{"formula": "MgMn3C", "sg": "No. 99", "xc": "r²SCAN", "volume [Å³/atom]": 13.4}